DFT (PBEsol) run on CdY2O4 (Cmcm) finished: static relative permittivity = 32.6
DFT (r2SCAN) run on zinc-blende AlAs finished: static relative permittivity = 10.2 [observed: static permittivity = 10.1 (zincblende, 298 K)]
r²SCAN+D3(BJ)-ATM run on Rb2CdF4 (No. 139), +0.8% equibiaxial strain in (001) finished: static relative permittivity = 11.4
DFT (PBEsol) run on AgCuCdSiS4 (No. 82) (remark: doubtful) finished: static relative permittivity = 10.5